DFT results

Within r2SCAN with spin–orbit coupling, LaScS3 [Pnma] is found to have a undoped conductivity over relaxation time (a, 900 K) of 1.9e-05 ×10¹⁸ per Ω m s, a undoped conductivity over relaxation time (b, 900 K) of 2.7e-05 ×10¹⁸ per Ω m s and a undoped conductivity over relaxation time (c, 900 K) of 1.4e-05 ×10¹⁸ per Ω m s.
Within r2SCAN with spin–orbit coupling, Fe14CoAl [Cmmm] is found to have a magnetic anisotropy constant of 0.44 MJ/m³, a magnetic anisotropy energy of 0.034 meV per magnetic atom, a magnetic anisotropy field of 0.46 T, a magnetic hardness parameter of 0.31 and a bound on the energy product of 703 kJ/m³.
Within r2SCAN with spin–orbit coupling, Sc2MnRu5B2 [P4/mbm] is found to have a magnetic anisotropy constant of -0.15 MJ/m³ and a magnetic anisotropy energy of -0.12 meV per magnetic atom.
Within r2SCAN meta-GGA, tetragonal Cs2OsO2F4 [No. 139] is found to have a quadrupole coupling size (Os) of 977 MHz and a highest NQR line (Os) of 489 MHz.